{"compound": "amorphous phase of InGaZnO4 (3 K/ps quench)", "system": "O atom (bonded to 2 In and 2 Ga at 1.85 to 2.39 Å), defect-free quenched configuration #3", "method": "r2SCAN meta-GGA", "remark": "such values missed their lab check; a learned potential made the glass; the sign means little, as η is near 1", "quadrupole coupling C_Q of ¹⁷O [MHz]": -3.17, "field-gradient asymmetry η": 1}